Compound	Functional	Result
Cmc2₁ Rb₂S₃(010) deposited on Ibam Ba₂ZnSb₂(011)	r2SCAN+rVV10	work of separation per unit area 0.776 J/m²; shortest nearest-neighbor distance across the interface 2.41 Å; interface dipole potential step ΔV -0.400 eV
C2/m TaTe2(20-1) on Im-3m Fe(110)	r2SCAN+rVV10	work of separation per unit area 1.65 J/m²; shortest nearest-neighbor distance across the interface 2.58 Å; contact potential difference -0.0704 eV